Calculated properties

reaction Rh(acac)(cod)* → Rh(acac)* + cod* on Rh(211) precovered with 11.2 B per nm², 1.78 nm² cell, acac: acetylacetonate, cod: 1,5-cyclooctadiene by rev-vdW-DF2 (remark: the barrier may be far too high, as the path may not begin at the reactant's lowest pose; DFT didn't follow the whole path) → Rh-C bond length in the transition state (breaking bond) 2.29 angstrom, magnitude of the imaginary vibrational wavenumber at the saddle point, slab kept rigid 154 cm^-1, net Bader charge of the adsorbate at the transition state -0.64 e, ZPE difference between transition state and initial state -0.09 eV